## a-InGaZnO4 (low density, 4.75 g/cc), O atom (neighbours Ga at 1.82 Å (which has 4 O), In at 2.10 Å (4 O), In at 2.23 Å (5 O); 3.16 Å from the defect) at an O vacancy (charge +2; the missing O was bonded to 1 In and 2 Zn; nearest metals In at 2.3 Å, Zn at 2.5 Å, Zn at 2.8 Å, Ga at 3.2 Å and Ga at 3.4 Å), smeared by 1 eV, energy axis anchored to the peak position measured for ZnO
r2SCAN with a full core hole results
remark: not checked against measurements; a learned potential made the glass
peak cross-section of the O K-edge absorption (1st of 4 peaks): 0.79 Mb
peak cross-section of the O K-edge absorption (2nd of 4 peaks): 0.88 Mb
peak cross-section of the O K-edge absorption (3rd of 4 peaks): 0.50 Mb
peak cross-section of the O K-edge absorption (4th of 4 peaks): 0.42 Mb

## restructured amorphous SiO2 surface bearing free OH groups following uptake of 4.1 HCl per nm², removal of one surface atom as H2O(g), A = 1.45 nm² per surface cell
HSE06//r2SCAN+rVV10 results
remark: not checked against measurements; a rebuilt layer, which a real surface needn't reach; an upper bound; one patch of a glass that a learned potential made
removal energy (at the easiest site found, with any ligands taken from the surface): 0.45 eV